## AgPtY (Cmcm)
optB88-vdW results
DOS near EF (about ±0.2 eV): 0.422 states/eV per atom

## Zn2Ca3Sr (P4/mmm)
PBEsol results
DOS near EF (about ±0.2 eV): 0.817 states/eV per atom
arithmetic mean of the Voigt and Reuss shear moduli: 17.15 GPa
isotropic Young's modulus in the Voigt–Reuss–Hill (VRH) scheme: 41.71 GPa
C11: 52.63 GPa
C12: 8.16 GPa
C13: 13.85 GPa

## MgHfAuZn (F-43m)
HSE06 results
DOS near EF (about ±0.2 eV): 0.329 states/eV per atom
average electron speed at the Fermi level: 7.490 10⁵ m/s
arithmetic mean of the Voigt and Reuss shear moduli: 46.35 GPa
isotropic Young's modulus in the Voigt–Reuss–Hill (VRH) scheme: 121.8 GPa
C11: 142.6 GPa
C12: 92.15 GPa

## Ti2NbHfC4 (Cmmm)
HSE06 results
DOS near EF (about ±0.2 eV): 0.173 states/eV per atom

## In4NP2Sb (P3m1)
LDA results
DOS near EF (about ±0.2 eV): 0.120 states/eV per atom

## AgCo2Zr2 (Immm), (001) plane strained biaxially by -1.5%
r²SCAN results
DOS near EF (about ±0.2 eV): 0.566 states/eV per atom
spin polarization near EF: 1.38 %
largest local magnetic moment (spin contribution): 0.918 Bohr magnetons
energy relative to the unstrained structure: 5.379 meV/atom
mean in-plane stress σ∥ (positive = tensile): -3.522 GPa

## Al2Sn2Se3S (Fmm2), -1.5% uniaxial strain along [010]
HSE06 results
DOS near EF (about ±0.2 eV): 0.228 states/eV per atom
energy relative to the unstrained structure: 0.457 meV/atom
axial stress under uniaxial loading (tensile positive): -0.351 GPa

## PdPtY2 (Fm-3m)
HSE06 results
DOS near EF (about ±0.2 eV): 0.503 states/eV per atom
average electron speed at the Fermi level: 7.660 10⁵ m/s

## YMn2Ga2C (P4/mmm), -2% uniaxial strain along [100]
LDA results
DOS near EF (about ±0.2 eV): 0.658 states/eV per atom
spin polarization near EF: -20.96 %
largest local magnetic moment (spin contribution): 1.112 Bohr magnetons

## Au2Mo3V3 (R32), at the lattice parameters of V3Mo3Ni2
HSE06 results
DOS near EF (about ±0.2 eV): 0.754 states/eV per atom

## MoW4Nb (C2/m), uniaxially strained by -1.5% along [010]
WC results
DOS near EF (about ±0.2 eV): 0.410 states/eV per atom
energy relative to the unstrained structure: 3.819 meV/atom
axial stress under uniaxial loading (tensile positive): -4.941 GPa

## AuAgS2 (C2/m)
PBEsol+D3 results
DOS near EF (about ±0.2 eV): 0.131 states/eV per atom

## NbMgI4 (R-3m), at the lattice parameters of MgVI4
LDA results
DOS near EF (about ±0.2 eV): 0.639 states/eV per atom

## Si3C2Ge (I-4m2), (100) plane strained biaxially by -1.5%
GFN1-xTB (tight binding) results
DOS near EF (about ±0.2 eV): 0.077 states/eV per atom

## Heusler Co2MnSb
optB86b-vdW results
DOS near EF (about ±0.2 eV): 0.679 states/eV per atom
average electron speed at the Fermi level: 2.830 10⁵ m/s
spin polarization near EF: -34.64 %
largest local magnetic moment (spin contribution): 3.431 Bohr magnetons

## La2CaGeO (P4/mmm)
HSE06 results
DOS near EF (about ±0.2 eV): 0.668 states/eV per atom

## HfTi2Ga (Pmmm)
r²SCAN results
DOS near EF (about ±0.2 eV): 1.199 states/eV per atom
average electron speed at the Fermi level: 2.527 10⁵ m/s
direction-averaged Drude plasma frequency: 4.240 eV
(ρλ)_avg over directions: 9.504 10⁻¹⁶ Ω m²

## BaCaLa2Au (P4/mmm)
optB88-vdW results
DOS near EF (about ±0.2 eV): 1.389 states/eV per atom
arithmetic mean of the Voigt and Reuss shear moduli: 16.29 GPa
isotropic Young's modulus in the Voigt–Reuss–Hill (VRH) scheme: 42.97 GPa
C11: 73.83 GPa
C12: 31.52 GPa
C13: 18.26 GPa

## Sn2AlCuO6 (R3)
r²SCAN results
DOS near EF (about ±0.2 eV): 0.646 states/eV per atom

## HfAuAl (P-62m)
SCAN results
DOS near EF (about ±0.2 eV): 0.319 states/eV per atom

## CuW4 (I4/mmm)
PBEsol results
DOS near EF (about ±0.2 eV): 0.883 states/eV per atom
arithmetic mean of the Voigt and Reuss shear moduli: 111.0 GPa
isotropic Young's modulus in the Voigt–Reuss–Hill (VRH) scheme: 294.8 GPa
C11: 400.1 GPa
C12: 245.2 GPa
C13: 208.2 GPa

## Pt2Nb (Immm), uniaxially strained by +1% along [010]
r²SCAN results
DOS near EF (about ±0.2 eV): 0.518 states/eV per atom
average electron speed at the Fermi level: 6.520 10⁵ m/s
energy relative to the unstrained structure: 1.047 meV/atom
axial stress under uniaxial loading (tensile positive): 2.119 GPa

## CuRuY (Imma), (001) plane strained biaxially by +2%
N12 results
DOS near EF (about ±0.2 eV): 0.725 states/eV per atom

## AlNi2Y2 (Immm)
PBEsol results
DOS near EF (about ±0.2 eV): 0.743 states/eV per atom